orthorhombic C6H10N2O4 (space group Ibam, No. 72) | r2SCAN+rVV10 | energy of formation -0.5 eV/atom
tetragonal ordered Cs0.8Rb0.2Br (space group I4/mmm, No. 139) | r2SCAN+rVV10 | energy of formation -2.0 eV/atom
Sr2LaAu3 (space group Cmmm) | DFT-r2SCAN | energy of formation -0.8 eV/atom
monoclinic ordered La2Sn0.5Ge0.5 (space group P2_1/m, No. 11) | DFT-r2SCAN | energy of formation -0.7 eV/atom
monoclinic Sc3GaO (space group C2/m, No. 12) | DFT-r2SCAN | energy of formation -1.6 eV/atom
orthorhombic Sr2Pd2Ag (space group Immm, No. 71) | DFT-r2SCAN | energy of formation -0.6 eV/atom
MgS (space group R3m) | DFT-r2SCAN | energy of formation -1.6 eV/atom; vs measured: MgS (rock-salt, Fm-3m): formation enthalpy -351 kJ/mol (298 K)
orthorhombic BaSr2SnCl8 (space group Pmmm, No. 47) | r2SCAN+rVV10 | energy of formation -2.5 eV/atom
Rb3NaV2Cl9 (space group C2/m) | r2SCAN+U+rVV10 | energy of formation -1.9 eV/atom
tetragonal ScZr2Co (space group P4mm, No. 99) | DFT-r2SCAN | energy of formation -0.1 eV/atom
orthorhombic V12IrGa3 (space group Pmmm, No. 47) | DFT-r2SCAN | energy of formation -0.3 eV/atom
orthorhombic Nb6Mo5Ge (space group Immm, No. 71) | DFT-r2SCAN | energy of formation -0.2 eV/atom